First-principles data

r²SCAN+U run on monoclinic KV3O5 [P21] finished: computed smallest valence-to-conduction band separation at the same k-point = 0.84 eV